Calculated properties

| Compound | Symmetry | Functional | Net moment [μB/atom] |
|---|---|---|---|
| In$_3$VO$_6$ | Ibca | r2SCAN+U | 0.00 |